rev-vdW-DF2 gives Ru(C2H5)Cl(CO)3* + H* → RuCl(CO)3* + C2H6* on Ru(0001) a d_TS(Ru-C), breaking bond of 2.37 Å, a C-H separation at the saddle point for the nascent bond of 1.59 Å, a TS imaginary mode frequency with a frozen slab (absolute value) of 794 cm^-1, a net QTAIM charge on the adsorbate in the transition state of -0.93 e and a ΔE_ZPE‡ for the forward reaction of 0.01 eV.